Computed values

rock-salt RbCl, migration of the rubidium vacancy, singly negative / RPA+ on r2SCAN's orbitals / migration barrier (one hop, over the shortest distance, 4.68 Å) 0.69 eV
Bi3 Sc4 Te1 in No. 65, (201) facet, outermost layer Bi3 Sc4 Te1, subsurface Bi3 Sc4 Te1 / r2SCAN+rVV10 / outer atoms move out from slab middle (Sc) -0.22 Å / outer atoms move out from slab middle (Bi) 0.23 Å / outer atoms move out from slab middle (Te) 0.10 Å